1. AlInAsSb in R3m: GGA-PBEsol (remark: doubtful) D(E) averaged from about 0.2 eV below to about 0.2 eV above EF 0.041 states/eV per atom
2. rock-salt ScN in Fm-3m, (001) surface, 15.7 Å film: GGA-PBE D(E) averaged from about 0.2 eV below to about 0.2 eV above EF 0.016 states/eV per atom
3. ThCu2Si2 in I4/mmm: GGA-PBEsol D(E) averaged from about 0.2 eV below to about 0.2 eV above EF 0.302 states/eV per atom
4. SrAg4Sb2 in R-3m, (10-10) surface, 5.4 Å film: GGA-PBEsol (remark: doubtful) D(E) averaged from about 0.2 eV below to about 0.2 eV above EF 0.492 states/eV per atom